Calculated properties

* reaction Mo(CH3NCH2)(N(CH3)2)3* → Mo(N(CH3)2)3* + CH3NCH2* on Mo/Si-terminated tetragonal MoSi2(110): optB88-vdW//rev-vdW-DF2 (remark: this method puts whole depositions too far uphill) reaction energy E$_{rxn}$, non-interacting separate adsorbates -0.86 eV
* gaseous Ni(CO)2(CNMe), name: dicarbonyl(methyl isocyanide)nickel: G0W0@ωB97X-D3(BJ)//ωB97X-D3(BJ) (remark: not checked against measurements) binding energy of occupied level 13 counted down from the HOMO, degenerate levels counted once 18.5 eV, binding energy of occupied level 14 counted down from the HOMO, degenerate levels counted once 18.9 eV, binding energy of occupied level 15 counted down from the HOMO, degenerate levels counted once 25.3 eV, binding energy of occupied level 16 counted down from the HOMO, degenerate levels counted once 30.2 eV, binding energy of occupied level 17 counted down from the HOMO, degenerate levels counted once 34.2 eV
* the reaction Ru(C2H5)Cp(CO)2* → RuCp(CO)2* + C2H5* on Ru(10-15) precovered with 4.1 C2H5 per nm², 1.69 nm² cell: rev-vdW-DF2 (remark: this method missed its lab check on clean surfaces' barriers; any barrier to entering the layer is left out) E$_{TS}$ relative to the gas-phase reactant -1.34 eV
* zinc-blende InP (space group F-43m), O on P's site next to Si on In's site, charge +2, atom: O with 1 Si at 1.63 Å and 1 In at 2.26 Å, part of the defect: HSE06 ΔSCF on r²SCAN geometries (remark: such values missed their lab check; one k-point can split like atoms by about 0.3 eV) O 1s BE shift referenced to the oxygen-on-phosphorus defect with charge +1 0.17 eV
* added Al atom in a-MgAl$_{2}$O$_{4}$, in charge state +3, mean value across supercells: DD-PBE0 on r²SCAN geometries (remark: not checked against measurements; a learned potential made the glass; a lower path may be missing) E$_{m}$ (10 Å, from lowest-energy site) 3.21 eV
* NbAl$_{3}$ (space group I4/mmm, No. 139), Fe-for-Al substitution, lowest-energy inequivalent site: PBEsol on r²SCAN geometries (remark: not checked against measurements) heat of solution of iron (references: bulk Fe and bulk Al) 1.40 eV
* a free-standing (100) film of 4 cation layers cut from polar orthorhombic (Pca21) HfO2, polar axis c, with 2 H2O taken up on each face per 25 Å² cell: one-shot HSE06 on r²SCAN+rVV10 orbitals and geometries (remark: not checked against measurements; sensitive to the arrangement of H) ionisation energy minus that of the adsorbate-free film (taken from the bulk valence band edge, mean of both sides) -1.71 eV
* a-Ga$_{2}$O$_{3}$, O atom (bonded to 3 Ga; 2.20 Å from the defect) at an O vacancy holding two H (charge 0; as two H on metals; the missing O was bonded to 3 Ga; nearest metals Ga at 1.6 Å, Ga at 2.0 Å, Ga at 2.1 Å, Ga at 3.0 Å and Ga at 3.6 Å): HSE06 on r²SCAN geometries (remark: such values missed their lab check; a learned potential made the glass) nuclear quadrupole coupling constant C_Q of ¹⁷O 6.26 MHz
* amorphous mixed oxide of indium, gallium and zinc in the atomic proportions 3:2:1, O atom (bonded to 3 In and 1 Zn; 3.08 Å from the defect) at an O vacancy (charge +2; the missing O was bonded to 2 In, 1 Ga and 1 Zn; nearest metals In at 2.4 Å, In at 2.5 Å, Ga at 2.6 Å, Zn at 2.9 Å and Zn at 3.0 Å): HSE06 on r²SCAN geometries (remark: such values missed their lab check; a learned potential made the glass; the sign means little, as η is near 1) nuclear quadrupole coupling constant C_Q of ¹⁷O -3.96 MHz
* non-crystalline In-Ga oxide of metal composition In:Ga = 1:2, O atom (bonded to 1 In and 2 Ga at 1.85 to 2.27 Å), quenched sample no. 6, free of defects: DFT-r2SCAN (remark: such values missed their lab check; a learned potential made the glass) nuclear quadrupole coupling constant C_Q of ¹⁷O 5.13 MHz, EFG asymmetry parameter η 0.51
* Al (space group Fm-3m), dissolved Si: RPBE on r²SCAN geometries (remark: the same calculation in r2SCAN missed its lab check on differences between solutes) equilibrium activation energy for diffusion by the vacancy mechanism, relative to its most stable site 1.03 eV
* hydroxylated α-Al$_{2}$O$_{3}$(0001) with a bridging OH density of 15.3 nm⁻², band of the torsion of CH3 bonded to Si (mixed with the skeletal bend at OH bonded to two Al; 3 modes per cell) at the reacting site before the step O-SiMe3* + ZnEt2 → O-ZnEt* + SiMe3Et (earlier: SiMe3(NMe2) binds at O-H and loses NMe2 as HNMe2), lateral cell size 1.4 nm²: rev-vdW-DF2 (remark: such values missed their lab check in r2SCAN+rVV10; less sure, as it couples to atoms that were held) intensity-weighted average harmonic wavenumber 323 cm^-1
* cluster of 3 bismuth atoms on a bare (10-10)-oriented wurtzite ZnO substrate, lowest-energy 3D or upright configuration: r²SCAN+rVV10 shortest Bi-Bi internuclear distance in the cluster 2.86 angstrom, shortest distance to a surface O atom 2.18 angstrom, Σq_Bader over the cluster atoms 0.49 e, Σm_Hirshfeld over the cluster atoms (spin only) 0.8 Bohr magnetons, cluster/support interaction energy with the isolated cluster kept at its adsorbed geometry (positive for attraction) 2.60 eV
* freestanding rutile-type SnO$_{2}$ (P42/mnm) nanosheet with (001) faces and a thickness of 10 cation layers, adsorbate density 1 HF/23 Å² on each face: r²SCAN+rVV10 (remark: not checked against measurements; sensitive to the arrangement of H) interlayer separation Δz between cation planes 7 and 8 (plane 1 on the higher-vacuum-level side) 1.565 angstrom, interlayer separation Δz between cation planes 8 and 9 (plane 1 on the higher-vacuum-level side) 1.660 angstrom, interlayer separation Δz between cation planes 9 and 10 (plane 1 on the higher-vacuum-level side) 1.488 angstrom
* aqueous conversion of [Ba(C4H5O6)(H2O)8]⁺ (tricapped trigonal prismatic, singlet, ligand bound by 1 carboxyl O, protonated at alcohol O ×2 and carboxyl O) to [Ba(C4H5O6)(H2O)6]⁺ (tricapped trigonal prismatic, singlet, ligand bound by 2 alcohol OH and 1 carboxyl O, protonated at carboxyl O and coordinated alcohol O ×2), balanced by liquid water; ligand, in any protonation state: L-tartrate: r²SCAN-D4/SMD//B3LYP-D4 with no outer waters (remark: not checked against measurements) standard free energy change ΔG° at 25 °C 16.0 kJ mol⁻¹
* otherwise unpassivated Ge(001)-(2×1), reaction CH3* + H* → CH4(g) (recombinative desorption) at facing atoms of two dimer rows (Ge-CH3 and Sn-H), 2.56 nm² slab cell: transition-state theory on rev-vdW-DF2//r²SCAN+rVV10 (remark: r2SCAN+rVV10 missed its lab check on barriers) common logarithm of the reaction rate constant over the barrier (s⁻¹) at T = 300 °C -0.7, common logarithm of the reaction rate constant over the barrier (s⁻¹) at T = 400 °C 1.3, common logarithm of the reaction rate constant over the barrier (s⁻¹) at T = 500 °C 2.8